First-principles data

PBE+D3 gives monoclinic ZnSiO₃ (Cm) (-1% [001] uniaxial strain) a CBM effective mass of 0.32 m_0.
PBE gives rhombohedral ordered Cd₀.₅Zn₀.₅SnO₃ (R3) a CBM effective mass of 0.17 m_0.
PBEsol predicts that MoSeTe (P-6m2) (remark: doubtful: the gap is so narrow that the bands may be inverted) has a CBM effective mass of 0.64 m_0.
PBEsol predicts that orthorhombic ordered Ge₀.₁₂₅Si₀.₈₇₅ (Amm2) ((100) in-plane biaxial strain of +1%) has a CBM effective mass of 0.30 m_0.
LAK predicts that cubic Y₄Sb₂Se₃ (P4̄3m) (remark: doubtful: the gap is so narrow that the bands may be inverted) has a CBM effective mass of 0.14 m_0.
r2SCAN predicts that monoclinic InSc₂BN₄ (Cm) has a CBM effective mass of 0.21 m_0.
r2SCAN gives hexagonal La₄MgOS₆ (P6₃mc) (+2% [0001] uniaxial strain) (remark: doubtful) a CBM effective mass of 1.97 m_0.
PBE gives Ta2O5 (Pmm2) (+2% biaxial strain in the (100) plane) a CBM effective mass of 0.58 m_0.
PBE predicts that cubic ordered Ba₀.₅Ca₀.₅Hf₀.₅Ti₀.₅O₃ (F4̄3m) has a CBM effective mass of 0.65 m_0.
PBE+D2 predicts that LiAlSi2N4 (I-4) has a CBM effective mass of 0.43 m_0.
PBE predicts that trigonal InGaAlAs₃ (P3m1) (remark: doubtful: the gap is so narrow that the bands may be inverted) has a CBM effective mass of 0.03 m_0.
PBE gives orthorhombic BaAg₂TiTe₄ (Cmm2) (at 4 GPa) a CBM effective mass of 0.61 m_0.
PBE+D3(BJ) gives In2SeS (P-3m1) (+0.5% biaxial strain in the (0001) plane) a CBM effective mass of 0.10 m_0.
LDA predicts that monoclinic ordered PbS₀.₅Te₀.₂₅Se₀.₂₅ (Pm) (remark: doubtful: the gap is so narrow that the bands may be inverted) has a CBM effective mass of 0.39 m_0.
LDA gives MgO (Fm-3m) a CBM effective mass of 0.34 m_0.
PBEsol gives orthorhombic Sc₂GaAl₂P₅ (Imm2) a CBM effective mass of 0.84 m_0.
PBEsol predicts that zinc blende Si₀.₅Ge₀.₅ (F4̄3m) (remark: doubtful: the k-points may have missed a band edge, or a crossing of bands) has a CBM effective mass of 0.27 m_0.
r2SCAN predicts that Sr2ZrSnO6 (I4/m) has a CBM effective mass of 0.50 m_0.
PBEsol gives In2Ga3Al3N8 (Cm) a CBM effective mass of 0.17 m_0.
PBE+D3 gives trigonal ordered Mg₀.₂₅Hg₀.₅Zn₀.₂₅S (P3m1) a CBM effective mass of 0.10 m_0.
rev-vdW-DF2 predicts that orthorhombic InBN₂ (Amm2) has a CBM effective mass of 0.21 m_0.
PBE predicts that hexagonal HfSiC₂ (P6₃mc) ((0001) plane strained biaxially by +1.6%, remaining dimensions unchanged) has a CBM effective mass of 0.56 m_0.
non-SCC DFTB+LJ (tight binding) gives h-BN ((0001) in-plane biaxial strain of +2.4%) a CBM effective mass of 0.63 m_0.
r2SCAN gives LaYAl2O6 (R32) a CBM effective mass of 1.17 m_0.
MS2 gives rhombohedral ordered ScIn₀.₅Ga₀.₅S₃ (R3) a CBM effective mass of 0.50 m_0.
PBE predicts that PbZn5S6 (P3m1) has a CBM effective mass of 0.82 m_0.
PW91 gives trigonal Ga₂AlN₃ (P3m1) (-1.5% [112̄0] uniaxial strain) a CBM effective mass of 0.20 m_0.
AM05 gives tetragonal PbTiO3 (P4mm) (remark: doubtful: it relaxed to a cell whose proportions differ from the given one's by over 8%) a CBM effective mass of 0.93 m_0.
r2SCAN gives HfZrSiGeO8 (Cm) (remark: doubtful) a CBM effective mass of 1.02 m_0.
PBE predicts that hexagonal Ba₂MgS₃ (P6̄) has a CBM effective mass of 0.53 m_0.
PBEsol predicts that BaSrTi2O6 (Pmm2) (+2.4% uniaxial strain along [001], other dimensions held) has a CBM effective mass of 0.70 m_0.
PBEsol gives Sc2InY2N5 (R-3m) a CBM effective mass of 0.31 m_0.